lone Au atom on free-standing graphene with a N–O alternately co-doped double vacancy (4 rim atoms substituted) / HSE06+rVV10 on r2SCAN+rVV10 geometries (remark: the same calculation in r2SCAN+rVV10 missed its lab check) / E_bind at the most favourable binding site, free-atom reference, positive when bound 0.61 eV / transition-state energy relative to the isolated atom, for passage through the sheet 0.27 eV / energy of the lowest-energy site referenced to the adatom on the pristine sheet -0.30 eV / transition-state energy for passing through the sheet, relative to an adatom on the pristine sheet 0.58 eV
iridium in Fm-3m, Al_Ir–Al_Ir defect pair, 108-site supercell, pair separation 4.72 Å, lattice-site separation 4.72 Å, 2 common host neighbors / RPBE on rescaled r2SCAN geometries (remark: the same calculation in r2SCAN missed its lab check on indium's pairs in Cu and Ag) / Eb (positive if bound) -0.050 eV
one Cs atom on a free-standing 1H-MoS2 sheet with an isolated Mo vacancy / r2SCAN+rVV10 (remark: this method missed its lab check) / E_bind at the most favourable binding site, free-atom reference, positive when bound 3.78 eV / transition-state energy relative to the isolated atom, for passage through the sheet 1.96 eV / energy relative to bulk Cs at its deepest site -3.00 eV / E_f of the penetration transition state (μ_Cs = bulk Cs) 2.74 eV / energy of the lowest-energy site referenced to the adatom on the pristine sheet -1.60 eV / transition-state energy for passing through the sheet, relative to an adatom on the pristine sheet 4.14 eV
one chromium atom on an unsupported 1H-WSe2 monolayer with two neighbouring columns of selenium removed / r2SCAN+rVV10 (remark: this method missed its lab check) / E_bind at the most favourable binding site, free-atom reference, positive when bound 2.87 eV / transition-state energy relative to the isolated atom, for passage through the sheet -1.58 eV / energy relative to bulk Cr at its deepest site 0.88 eV / E_f of the penetration transition state (μ_Cr = bulk Cr) 2.16 eV / energy of the lowest-energy site referenced to the adatom on the pristine sheet -1.99 eV / transition-state energy for passing through the sheet, relative to an adatom on the pristine sheet -0.70 eV
single W atom on free-standing ML 1T-PtS2 with a top-bottom S vacancy pair at the shortest possible separation / HSE06+rVV10 on r2SCAN+rVV10 geometries (remark: the same calculation in r2SCAN+rVV10 missed its lab check; the empty opening is metastable; a lower state that displaces an atom of the sheet isn't counted) / E_bind at the most favourable binding site, free-atom reference, positive when bound 6.29 eV
one Ti atom on free-standing monolayer 1H-TaS2 with O in place of one S of the upper face / r2SCAN+rVV10 on rev-vdW-DF2 geometries (remark: this method missed its lab check; noisy, as this method makes the sheet falsely magnetic) / E_bind at the most favourable binding site, free-atom reference, positive when bound 6.38 eV / transition-state energy relative to the isolated atom, for passage through the sheet -2.79 eV / energy of the lowest-energy site referenced to the adatom on the pristine sheet -0.59 eV / transition-state energy for passing through the sheet, relative to an adatom on the pristine sheet 2.99 eV
copper in Fm-3m, pair of boron and nitrogen interstitials, 108-site supercell, pair separation 3.85 Å, 1 common host neighbor, B coordinated by 6 Cu and N by 6 Cu / PBEsol on rescaled r2SCAN geometries (remark: not checked against measurements; the lone B has another site of nearly the same energy) / Eb (positive if bound) 0.140 eV
one Al atom on free-standing monolayer 1T-PtSe2 with two Se vacancies, one in each face and as close as they can be / r2SCAN+rVV10 (remark: this method missed its lab check) / E_bind at the most favourable binding site, free-atom reference, positive when bound 5.19 eV / transition-state energy relative to the isolated atom, for passage through the sheet -4.31 eV / energy relative to bulk Al at its deepest site -1.45 eV / E_f of the penetration transition state (μ_Al = bulk Al) -0.58 eV / energy of the lowest-energy site referenced to the adatom on the pristine sheet -3.26 eV / transition-state energy for passing through the sheet, relative to an adatom on the pristine sheet -2.38 eV
lone Hf atom on free-standing graphene with a N–O alternately co-doped double vacancy (4 rim atoms substituted) / rev-vdW-DF2 on r2SCAN+rVV10 geometries (remark: the same calculation in r2SCAN+rVV10 missed its lab check) / E_bind at the most favourable binding site, free-atom reference, positive when bound 7.69 eV / transition-state energy relative to the isolated atom, for passage through the sheet -4.78 eV / energy of the lowest-energy site referenced to the adatom on the pristine sheet -6.07 eV / transition-state energy for passing through the sheet, relative to an adatom on the pristine sheet -3.17 eV
single W adatom on freestanding graphene with a four-atom hole (one C and its three neighbours) passivated by one H per rim atom (6 rim atoms) / r2SCAN+rVV10 (remark: this method missed its lab check; a lower state that displaces an atom of the sheet isn't counted) / E_bind at the most favourable binding site, free-atom reference, positive when bound 2.38 eV / energy relative to bulk W at its deepest site 5.98 eV / energy of the lowest-energy site referenced to the adatom on the pristine sheet -1.79 eV
one Nb atom on free-standing monolayer 1H-MoS2 with a vacancy of one Mo and all its six S neighbours / r2SCAN+rVV10 (remark: this method missed its lab check; includes a lasting relaxation of the sheet; the empty opening is metastable) / E_bind at the most favourable binding site, free-atom reference, positive when bound 8.34 eV / transition-state energy relative to the isolated atom, for passage through the sheet -7.71 eV / energy relative to bulk Nb at its deepest site -1.57 eV / E_f of the penetration transition state (μ_Nb = bulk Nb) -0.95 eV / energy of the lowest-energy site referenced to the adatom on the pristine sheet -5.68 eV / transition-state energy for passing through the sheet, relative to an adatom on the pristine sheet -5.05 eV
single Li atom on freestanding graphene with a V3 defect / rev-vdW-DF2 on r2SCAN+rVV10 geometries (remark: the same calculation in r2SCAN+rVV10 missed its lab check) / E_bind at the most favourable binding site, free-atom reference, positive when bound 3.27 eV / transition-state energy relative to the isolated atom, for passage through the sheet -2.90 eV / energy of the lowest-energy site referenced to the adatom on the pristine sheet -1.96 eV / transition-state energy for passing through the sheet, relative to an adatom on the pristine sheet -1.59 eV
Re single atom on defective free-standing 1H-MoS2 monolayer with a four-atom vacancy (1 Mo + 3 neighbouring S) cut from the upper side / rev-vdW-DF2 on r2SCAN+rVV10 geometries (remark: the same calculation in r2SCAN+rVV10 missed its lab check; a second code binds it more weakly) / E_bind at the most favourable binding site, free-atom reference, positive when bound 8.47 eV
one Ir atom on free-standing monolayer 1H-MoSe2 with one Se vacancy in the upper face / r2SCAN+rVV10 (remark: this method missed its lab check) / E_bind at the most favourable binding site, free-atom reference, positive when bound 5.73 eV / transition-state energy relative to the isolated atom, for passage through the sheet -2.57 eV / energy relative to bulk Ir at its deepest site 1.85 eV / E_f of the penetration transition state (μ_Ir = bulk Ir) 5.01 eV / energy of the lowest-energy site referenced to the adatom on the pristine sheet -2.83 eV / transition-state energy for passing through the sheet, relative to an adatom on the pristine sheet 0.33 eV
one Ti atom on free-standing monolayer 1H-MoS2 with O substituting both S atoms of one column / r2SCAN+rVV10 (remark: this method missed its lab check; a lower state that displaces an atom of the sheet isn't counted) / E_bind at the most favourable binding site, free-atom reference, positive when bound 3.38 eV / energy relative to bulk Ti at its deepest site 1.50 eV / energy of the lowest-energy site referenced to the adatom on the pristine sheet -0.94 eV
copper dialuminide in I4/mcm, substitutional-interstitial Ti-F pair (Ti on the Al site), θ phase structure, 96-site supercell, 1.90 Å apart, sharing no host neighbours, F beside 1 Al / RPBE on rescaled r2SCAN geometries (remark: not checked against measurements; the interaction reaches far, so further shells and periodic images may matter) / Eb (positive if bound) -0.296 eV